First-principles data

crystal & space group & case & theory & remark & result \\
\hline
H/Si(110) (H-capped everywhere but the reacting site) & - & band of the rock of GeH3 bonded to Ge (2 modes per cell) at the reacting site after the step GeH4(g) → GeH3* + H* (at two bonded surface atoms (bare Ge and bare Ge)), 1.3 nm² cell & DFT (PBEsol) & the product may have lower forms & harmonic wavenumber (intensity-weighted mean) 443 cm-1 \\
bare Ru(0001) & - & band of the rock of CH2 bonded to C and three Ru (one mode per cell) at the reacting site before the step ZnEt* → Zn* + Et* (earlier: ZnEt2 dissociates at its bond to Et), 1.0 nm² cell & r²SCAN+rVV10 & such values missed their lab check in r2SCAN+rVV10 & harmonic wavenumber 618 cm-1; harmonic wavenumber with D in place of H 464 cm-1 \\
(101)-oriented alpha-cristobalite SiO$_2$ with 4.9 Q3 Si-OH surface sites per nm² & - & band of the bend of OH bonded to Si (the highest in wavenumber of 3 such; one mode per cell) at the reacting site after the step O-Ru(C5H5)(CO)2* + H2O → O-Ru(OH)(CO)2* + CpH (earlier: RuCpEt(CO)2 binds at O-H and loses Et as C2H6), 1.6 nm² cell & rev-vdW-DF2 & such values missed their lab check in r2SCAN+rVV10; the product may have lower forms & harmonic wavenumber 1228 cm-1 \\
bare GaAs(110) & - & band of the rock of CH3 bonded to Si (mixed with the antisymmetric Si-C stretch of CH3 bonded to Si; the 3rd highest in wavenumber of 3 such; 3 modes per cell) at the reacting site after the step SiMe3(NMe2) → SiMe3* + NMe2*, 1.4 nm² cell & r²SCAN+rVV10 & the product may have lower forms & harmonic wavenumber (intensity-weighted mean) 690 cm-1; harmonic wavenumber with D in place of H 540 cm-1 \\
monoclinic HfO2 & P21/c & Ta on Hf's site next to interstitial H, charge -1, C1 symmetry, local vibrational mode: the highest of 3, mainly a stretch of Ta-H & PBEsol at r²SCAN's lattice & - & harmonic wavenumber 1659 cm-1 \\
hydroxylated α-Al$_2$O$_3$(1-102) slab bearing 4.1 terminal and 4.1 bridged OH per square nanometer of surface & - & band of the bend of OH bonded to Al (4 modes per cell) at the reacting site before the step O-H* + HfCl4 → O-HfCl3* + HCl, 1.2 nm² cell & rev-vdW-DF2 & such values missed their lab check in r2SCAN+rVV10 & harmonic wavenumber (intensity-weighted mean) 746 cm-1 \\
amorphous InGaZnO$_4$ with 6.9 OH/nm² & - & band of the rock of CH3 bonded to C (mixed with the skeletal bend at Al bonded to C and three O; the 4th highest in wavenumber of 4 such; one mode per cell) at the reacting site before the step O-AlMe(OiPr)* + H2O → O-Al(OH)(OiPr)* + CH4 (earlier: AlMe2(OiPr) monomer binds at O-H and loses Me as CH4), 1.2 nm² cell & rev-vdW-DF2 & such values missed their lab check in r2SCAN+rVV10; one small patch, and a learned potential made the glass & harmonic wavenumber 436 cm-1 \\
β-Si3N4(0001) with 6.0 NH2 and 6.0 NH per nm² & - & band of the antisymmetric N-H stretch of weakly hydrogen-bonded NH2 bonded to Si (4 modes per cell) at the reacting site before the step N-H* + HfCl4 → N-HfCl3* + HCl, 1.5 nm² cell & rev-vdW-DF2 & such values missed their lab check in r2SCAN+rVV10 & harmonic wavenumber (intensity-weighted mean) 3491 cm-1 \\